Simulation summary

Within GGA-PBEsol, MgScAlO4 (#160) ((0001) in-plane biaxial strain of +0.5%) is found to have a volume of 10.9 Å3/atom.
Within GGA-PBEsol, CuTiN2 (#194) (same cell size and shape as CuMoN2) is found to have a mean nearest-neighbour distance of 2.090 Å and an average distance from the Ti site to its 6 nearest neighbors of 2.051 Å.